I41/a SrZnF4(001) on F-43m AlAs(110) / r2SCAN+rVV10 / work of separation: 1.25 J/m² / shortest distance across: 1.75 Å / interface dipole: -1.28 eV
Sn/InAlAs2(001) stack / r²SCAN / interface energy: 0.45 J/m²
GeSn (9.375% Sn)/Zn0.5Cd0.5S0.25Se0.75 heterojunction grown on In0.6875Al0.3125P(110) / HSE06 + spin-orbit coupling / hole barrier from the first layer into the second: 1.617 eV / calculated first layer's gap: 0.298 eV / calculated second layer's gap: 1.903 eV
a-HfO2 covered by Zr3Zn / r²SCAN (remark: a learned potential made the glass; this method failed a lab check: effective work function on HfO₂) / effective work function: 3.534 eV
P4/mmm TiAlN2(001) [rock salt (100)] on Pca21 ZrO2(110) / r2SCAN+rVV10 with HSE06 band edges (remark: this method failed a lab check: a barrier's change between two metals on one substrate) / electron barrier: 1.16 eV / hole barrier: 4.34 eV
NbB2/Si(001) stack / r2SCAN with HSE06 band edges (remark: this method failed its lab check) / electron barrier: 0.42 eV / hole barrier: 0.70 eV
monolayer MoSe2 contacted by V(110) / r2SCAN+rVV10 / unrelaxed work of separation: 1.844 J/m² / spacing: 2.251 Å / work function of the contact: 4.924 eV / change of vacuum level on adding the sheet: -0.357 eV
a-Al0.6Ga0.4O1.5 gate dielectric on 4H-SiC / r2SCAN with hybrid band edges (remark: a learned potential made the glass) / hole barrier: 3.088 eV
Ba0.5Sr0.5TiO3/Sr0.5Ca0.5SnO3 heterojunction grown on Ba0.5Sr0.5TiO3(001) / a dielectric-dependent hybrid + spin-orbit coupling (remark: this method failed a lab check: barrier for electrons) / electron barrier from the first layer into the second: 0.546 eV
monolayer MoSe2 contacted by Cu(111) / r2SCAN+rVV10 with HSE06 band edges (remark: this method failed a lab check: a barrier's change between two contacts, against spectra) / electron barrier: 0.588 eV / hole barrier: 1.217 eV
cubic MgPd(111)/orthorhombic Sr3P4(010) contact / r2SCAN+rVV10 with HSE06 band edges (remark: this method failed a lab check: a barrier's change between two metals on one substrate) / electron barrier: 0.61 eV / hole barrier: 0.89 eV
Ir(111) in contact with SiC(110) (zinc blende type) / r2SCAN+rVV10 (remark: this method failed its lab check) / work of separation: 3.69 J/m² / work of adhesion (at most twice the metal's surface energy): 3.69 J/m² / contact angle: 74 degrees
tetragonal TeO2(110)/cubic GaP(111)B interface / r2SCAN+rVV10 / work of separation: 1.21 J/m² / shortest distance across: 1.83 Å / interface dipole: -0.74 eV
fcc Rh(110)/monoclinic SrGeO3(10-1) interface / r2SCAN+rVV10 (remark: this method failed a lab check: work of separation) / work of separation: 0.88 J/m²
Cu(001) on CeO2(111) (fluorite structure) / r2SCAN+rVV10 (remark: this method failed a lab check: a work of adhesion's change between two substrates) / work of separation: 1.37 J/m² / work of adhesion (at most twice the metal's surface energy): 1.37 J/m² / contact angle: 109 degrees
Hf2Ga/Si(110) stack / r²SCAN / interface energy: 0.09 J/m²
1L-ZrSe3/1L-PdSe2 / r2SCAN+rVV10 with HSE06 band edges / electron barrier from the lower sheet into the upper: -0.876 eV
antifluorite Mg2Si(111)/Ruddlesden-Popper Ca3Ti2O7(100) heterostructure / r2SCAN+rVV10 with HSE06 band edges / valence offset (film less substrate): 3.51 eV / conduction offset (film less substrate): 0.02 eV
Ca(111) in contact with rhombohedral oxyfluoride-type YOF(0001) / r2SCAN+rVV10 (remark: this method failed its lab check) / work of separation: 0.69 J/m² / work of adhesion (at most twice the metal's surface energy): 0.69 J/m² / contact angle: 77 degrees
orthorhombic InS(100)/fluorite CaF2(110) heterostructure / r2SCAN+rVV10 with HSE06 band edges / valence offset (film less substrate): 1.82 eV / conduction offset (film less substrate): -5.79 eV
monolayer MoSi2N4 contacted by NiAl(110) / r2SCAN+rVV10 / unrelaxed work of separation: 0.327 J/m² / spacing: 3.606 Å / work function of the contact: 4.900 eV / change of vacuum level on adding the sheet: -0.389 eV
cubic BaSe(100)/trigonal Li2CeN2(10-11) interface / r2SCAN+rVV10 / work of separation: 0.53 J/m² / shortest distance across: 2.58 Å / interface dipole: 0.20 eV
Al3Cd on amorphous SiO2 / r2SCAN with HSE06 band edges (remark: a learned potential made the glass; doubtful) / hole barrier: 5.249 eV
C49-TiSi2 on Si(111), with segregated In / r²SCAN / interface energy: 1.42 J/m²